Computed values

With DD-RSH-CAM, we obtain for Ca on Mo's site in 2H-MoSe2 (P63/mmc) (remark: this charge state isn't settled) a shortest Ca–Se separation, defect charge -3 of 2.70 Å and a Δr(Ca) from the lattice site, q = -3 of 0.02 Å.